Simulation summary

[DFT-LDA] Ta3Mo3C4N2 (P2): calculated electronic band gap = 0.00 eV
[HISS+SOC] BaMgAuGa₂(100) surface (Imm2, No. 44), 4.5 Å film: calculated electronic band gap = 0.00 eV